[r2SCAN] Th2Fe17 (space group R-3m): ε_1 at 633 nm = 0.15, imaginary permittivity ε″ at 633 nm = 24
[r2SCAN] La₃Au₂Sn₄ (space group No. 12): ε_1 at 633 nm = 3.9, imaginary permittivity ε″ at 633 nm = 15
[r2SCAN] CaPdZn₂ (space group No. 63): ε_1 at 633 nm = -16, imaginary permittivity ε″ at 633 nm = 14
[r2SCAN+rVV10] Y₃SbSe₂ (space group No. 164): ε_1 at 633 nm = 2.1, imaginary permittivity ε″ at 633 nm = 5.0
[r2SCAN] ZrPd₄In₃ (space group No. 123): ε_1 at 633 nm = 5.8, imaginary permittivity ε″ at 633 nm = 13
[r2SCAN] Rh₃Ir (space group No. 65): ε_1 at 633 nm = -36, imaginary permittivity ε″ at 633 nm = 37
[r2SCAN] Ba₂Pd₄InSn₃ (space group No. 115): ε_1 at 633 nm = -11, imaginary permittivity ε″ at 633 nm = 11
[r2SCAN] TaPd₆Au (space group No. 123): ε_1 at 633 nm = 4.7, imaginary permittivity ε″ at 633 nm = 46